{"compound": "BeB2S4", "space_group": "I-42m", "method": "r²SCAN", "shear modulus [GPa]": 78, "Young's modulus [GPa]": 187}
{"compound": "Rb2HfO3", "space_group": "P2_1", "system": "gap: HSE06, wavelength: 470, thickness: 500", "method": "an independent-particle absorption spectrum (r²SCAN, shifted to HSE06's gap)", "calculated energy of the absorption threshold above the fundamental gap [eV]": 0.70, "real refractive index (470 nm)": 1.72, "Δn at 470 nm": 0.032}
{"compound": "(01-13)-oriented ordered Sr0.5Ca0.5In2SbAs surface", "space_group": "P-3m1", "method": "r²SCAN+rVV10", "specific surface energy [J/m²]": 0.71}
{"compound": "LaMnTe4", "space_group": "P4/nmm", "system": "double counting: following, kelvin: 600, wavelength: 633", "method": "r²SCAN+DMFT at 600 K with no U on the anions", "paramagnetic gap from the DMFT optics calculation [eV]": 0.0, "DMFT-calculated reflectivity R at λ = 633 nm [%]": 48, "DMFT-calculated linear absorption coefficient for 633 nm light [per μm]": 18.1, "∫σ_DMFT(ω)dω/∫σ_band(ω)dω for ħω below 0.5 eV [%]": 94, "DMFT-calculated solar-weighted absorptance of the optically smooth metal [%]": 50, "light transmittance τv (metal film, thickness 10 nm, DMFT) [%]": 76}
{"compound": "MgSc5O8", "space_group": "R-3m", "method": "r²SCAN", "ρ(300 K) [μΩ-cm]": 73.5}
{"compound": "Pr2CdSn4", "space_group": "Pnma", "method": "r²SCAN, from the optical spectrum", "Drude plasma frequency [eV]": 2.54}
{"compound": "(21-30)-oriented Sc3NiAl3Ge2 surface", "space_group": "P-62m", "system": "non-spin-polarized", "method": "r²SCAN", "specific surface energy [J/m²]": 1.37}
{"compound": "AgBi2I7", "space_group": "P-1", "method": "r²SCAN+rVV10", "bulk modulus K [GPa]": 14}
{"compound": "TiNb3", "space_group": "Immm", "method": "r²SCAN", "ρ(300 K) [μΩ-cm]": 46.5, "experiment": "Nb0.75Ti0.25 (alloy, Im-3m): resistivity 35 μΩ cm (polycrystal, 300 K, annealed 1000 C, water quenched)"}
{"compound": "RbTcN2", "space_group": "Fd-3m", "method": "r²SCAN", "bulk modulus K [GPa]": 119}
{"compound": "InGaSeS", "space_group": "P63mc", "system": "(0001) surface", "method": "r²SCAN+rVV10", "specific surface energy [J/m²]": 0.14}
{"compound": "GdScO3", "space_group": "Pnma", "method": "r²SCAN", "density [g/cm3]": 6.65, "energy above the lowest-energy combination of other phases [meV/atom]": -6, "cohesive energy of the solid [eV/atom]": 7.10, "experiment": "density 6.638 g/cm³ (perovskite, from unit-cell volume)"}
{"compound": "Cs3BaBiZrTe3", "space_group": "P2_1/c", "method": "r²SCAN", "formation energy per atom [eV/atom]": -1.20}
{"compound": "Ge3Ir2Te3", "space_group": "R-3", "method": "r²SCAN+rVV10", "mean atomic volume [Å³ per atom]": 22.6}
{"compound": "LiZnGe2N4", "space_group": "I-4", "method": "r²SCAN+rVV10, from the Fermi surface", "mean plasma frequency [eV]": 1.59}
{"compound": "ordered WTe0.5Se1.5", "space_group": "P3m1", "method": "r²SCAN+rVV10", "shear modulus [GPa]": 37, "Young's modulus [GPa]": 89}